Calculated properties

compound; symmetry; system; theory; result
hexagonal Gd2O3; P-3m1; -; DFT-PBE; wavenumber of the lowest-lying optical phonon at the Brillouin zone centre (negative if imaginary) 97.57 cm⁻¹
ZrNbN2; P4/mmm; +2.4% biaxial strain in the (001) plane; MACE-MPA-0 (machine-learned potential); wavenumber of the lowest-lying optical phonon at the Brillouin zone centre (negative if imaginary) 29.98 cm⁻¹
NbAlO₄; P4̄m2, tetragonal; -; DFT-PBE; "wavenumber of the lowest-lying optical phonon at the Brillouin zone centre (negative if imaginary) 49.81 cm⁻¹; mean electronic dielectric constant ε_∞ 6.115; directionally averaged long-wavelength refractive index 2.473; signed birefringence (n_ε − n_ω) -0.374"
SiGe; Pmma; at 1.5 GPa; DFT-PBEsol; wavenumber of the lowest-lying optical phonon at the Brillouin zone centre (negative if imaginary) 88.95 cm⁻¹